DFT results

With r2SCAN, we obtain for W substituting for Ru at the coincidence interface of RuAl(110) with Ti-terminated TiN(111) (solute occupying the most compressed Ru site, one per 1.64 nm², surface cells matched 13:21, rotated by 11.3°, TiN strained 1.7% and -1.2%) (remark: not checked against measurements; an idealized interface, with no sites tried inside the TiN) a solute segregation energy, referenced to a substitutional site in bulk RuAl (negative values favour segregation) of 0.21 eV. Calculations on substitutional Si on the Al site at the RuAl(110)/Ti(0001) coincidence interface (substitution at the most compressed Al site, one solute atom every 1.26 nm², surface cells coinciding 10:18, rotation angle 5.3°, Ti strained -2.2%/-4.2%) with r2SCAN (remark: not checked against measurements; an idealized interface, with no sites tried inside the Ti; a lower structure may exist; a lower, rearranged form isn't counted) yield a solute segregation energy, referenced to a substitutional site in bulk RuAl (negative values favour segregation) of 0.21 eV.